DFT results

Task: estimate the DFT-r2SCAN result for TaRu2In [Fm-3m] (+4.5% shear strain between [110] and [001]).
Answer: energy relative to the unstrained cell 13.05 meV/atom and shear stress 5.824 GPa

Task: estimate the PET-OMat-S (machine-learned potential) result for V₂CrSi₆ [C222, No. 21] (+3% equibiaxial strain in (100)).
Answer: energy relative to the unstrained cell 27.55 meV/atom and mean in-plane stress, positive in tension 11.15 GPa

Q: What does SevenNet-l3i5+D3(BJ) (machine-learned potential) give for geikielite (MgTiO3) [R-3] (-4.5% uniaxial strain along [0001])?
A: The energy relative to the unstrained cell is 14.22 meV/atom and the uniaxial stress, positive in tension is -9.729 GPa.

Task: estimate the rVV10 result for C₆HF₅O [Cc, No. 9] (uniaxially strained by -2% along [100]).
Answer: energy relative to the unstrained cell 0.204 meV/atom and uniaxial stress, positive in tension -0.263 GPa

Q: What does PET-OMat-S (machine-learned potential) give for FeNi5 [P4/mmm] (+3% biaxial strain in the (001) plane)?
A: The energy relative to the unstrained cell is 12.11 meV/atom and the mean in-plane stress, positive in tension is 5.488 GPa.

Q: What does SevenNet-l3i5 (machine-learned potential) give for Ag2CuPO4 [P1] (+1.6% uniaxial strain along [001], other dimensions held)?
A: The energy relative to the unstrained cell is 0.598 meV/atom and the uniaxial stress, positive in tension is 0.827 GPa.

Task: estimate the DFT-PBEsol result for ordered Sr₀.₅Ca₀.₅Mg₂O₃ [C2/m, No. 12] (+1% equibiaxial strain in (001)).
Answer: energy relative to the unstrained cell 1.818 meV/atom and mean in-plane stress, positive in tension 2.657 GPa

Task: estimate the PET-MAD-S 1.6 (machine-learned potential) result for SrPdCu₄ [P6̄m2, No. 187] (-0.75% equibiaxial strain in (0001)).
Answer: energy relative to the unstrained cell 0.684 meV/atom and mean in-plane stress, positive in tension -0.935 GPa

Q: What does SevenNet-0 (machine-learned potential) give for CuNbO₃ [C2/m, No. 12] (uniaxially strained by +1.5% along [100])?
A: The energy relative to the unstrained cell is 0.533 meV/atom and the uniaxial stress, positive in tension is 0.783 GPa.

Task: estimate the DFT-r2SCAN result for LaYAl₂O₆ [Imm2, No. 44] (uniaxially strained by -0.8% along [100]).
Answer: energy relative to the unstrained cell 0.816 meV/atom and uniaxial stress, positive in tension -2.869 GPa

Task: estimate the DFT-r2SCAN result for RuCu₃Al₈ [C222, No. 21] (+3.6% equibiaxial strain in (010)) (remark: doubtful).
Answer: energy relative to the unstrained cell 15.58 meV/atom

Task: estimate the DFT-r2SCAN result for HfOS [P213] (-3% uniaxial strain along [001]).
Answer: energy relative to the unstrained cell 7.364 meV/atom and uniaxial stress, positive in tension -5.043 GPa

Task: estimate the DFT-HSE06 result for LaLi3Al2 [P6/mmm] (+0.5% uniaxial strain along [11-20]).
Answer: energy relative to the unstrained cell -0.766 meV/atom and uniaxial stress, positive in tension -1.645 GPa

Task: estimate the PET-OMAD-S (machine-learned potential) result for Ti₂PdNi₃Al₂ [P3m1, No. 156] (uniaxially strained by +1% along [11̄00]).
Answer: energy relative to the unstrained cell 0.713 meV/atom and uniaxial stress, positive in tension 1.697 GPa

Q: What does r²SCAN+D3(BJ) give for SiH₃F [P2₁/c, No. 14] (shear strain of +2.25% between the [001] and [010] directions)?
A: The energy relative to the unstrained cell is 0.047 meV/atom and the shear stress is 0.067 GPa.

Task: estimate the DFT-PBEsol result for Ag₇Cu [R3̄m, No. 166] (-3% (0001) biaxial strain, out-of-plane dimension fixed) (remark: doubtful).
Answer: energy relative to the unstrained cell 28.80 meV/atom

Q: What does MACE-MPA-0 (machine-learned potential) give for Sc2Ti3N4 [P-3m1] (+2% biaxial strain in the (0001) plane, other dimensions held)?
A: The energy relative to the unstrained cell is 13.67 meV/atom and the mean in-plane stress, positive in tension is 9.189 GPa.

Task: estimate the PET-MAD-S 1.6 (machine-learned potential) result for CsSbTe₂ [R3m, No. 160] (shear strain of +3.6% between the [0001] and [112̄0] directions).
Answer: energy relative to the unstrained cell 2.638 meV/atom and shear stress 0.577 GPa

Task: estimate the PET-OMAD-S (machine-learned potential) result for Ta₃Pd₂ [I4/mmm, No. 139] (-3% equibiaxial strain in (100)).
Answer: energy relative to the unstrained cell 12.36 meV/atom and mean in-plane stress, positive in tension -4.056 GPa

Task: estimate the DFT-r2SCAN result for Cd₂Hg₄Se₃S₃ [P1, No. 1] (-1% equibiaxial strain in (010)).
Answer: energy relative to the unstrained cell 1.387 meV/atom and mean in-plane stress, positive in tension -0.747 GPa

Q: What does DFT-PBEsol give for Ca₃SiO [Pnma, No. 62] (+1% equibiaxial strain in (010))?
A: The energy relative to the unstrained cell is 1.560 meV/atom and the mean in-plane stress, positive in tension is 1.363 GPa.

Task: estimate the MACE-MPA-0 (machine-learned potential) result for V₅S₄ [I4/m, No. 87] (+2.4% equibiaxial strain in (100)).
Answer: energy relative to the unstrained cell 8.468 meV/atom and mean in-plane stress, positive in tension 3.845 GPa

Task: estimate the PET-OMat-S (machine-learned potential) result for IrCuAl₂ [Cmme, No. 67] (uniaxially strained by -2.4% along [010]).
Answer: energy relative to the unstrained cell 6.970 meV/atom and uniaxial stress, positive in tension -6.939 GPa

Q: What does PET-MAD-S 1.6 (machine-learned potential) give for IrSn₂ [Fm3̄m, No. 225] (+0.75% equibiaxial strain in (110))?
A: The energy relative to the unstrained cell is 1.070 meV/atom and the mean in-plane stress, positive in tension is 1.041 GPa.

Task: estimate the SCAN result for wurtzite InN [P63mc] (+1.5% biaxial strain in the (0001) plane).
Answer: energy relative to the unstrained cell 4.352 meV/atom and mean in-plane stress, positive in tension 3.557 GPa

Task: estimate the DFT-r2SCAN result for monoclinic BaBiO₃ [C2/m, No. 12] (-1.5% equibiaxial strain in (001)).
Answer: energy relative to the unstrained cell 4.500 meV/atom and mean in-plane stress, positive in tension -2.732 GPa

Q: What does CHGNet 0.3.0 (machine-learned potential) give for Ag₃CuRu₂ [Amm2, No. 38] (+0.75% equibiaxial strain in (001))?
A: The energy relative to the unstrained cell is 1.054 meV/atom and the mean in-plane stress, positive in tension is 1.416 GPa.

Q: What does PET-OMat-S (machine-learned potential) give for tetragonal InTe [I4/mcm, No. 140] (-0.8% equibiaxial strain in (100))?
A: The energy relative to the unstrained cell is 0.463 meV/atom and the mean in-plane stress, positive in tension is -0.292 GPa.

Q: What does PET-OMat-S (machine-learned potential) give for Mn₈Co₁₀NiPd [I4/mmm, No. 139] (+1.2% equibiaxial strain in (001))?
A: The energy relative to the unstrained cell is 2.275 meV/atom and the mean in-plane stress, positive in tension is 2.526 GPa.

Task: estimate the DFT-r2SCAN result for Pb₂HgS₂Cl₂ [C2/m, No. 12] (+1% equibiaxial strain in (001)).
Answer: energy relative to the unstrained cell 1.008 meV/atom and mean in-plane stress, positive in tension 0.619 GPa

Q: What does PET-OMat-S (machine-learned potential) give for HT-TiPtGe [Pnma] (-2.25% biaxial strain in the (001) plane, other dimensions held)?
A: The energy relative to the unstrained cell is 19.53 meV/atom and the mean in-plane stress, positive in tension is -9.303 GPa.

Task: estimate the SevenNet-l3i5 (machine-learned potential) result for ordered Mg₀.₈Zn₀.₂S [R3m, No. 160] (uniaxially strained by +1.5% along [112̄0]).
Answer: energy relative to the unstrained cell 0.924 meV/atom and uniaxial stress, positive in tension 0.871 GPa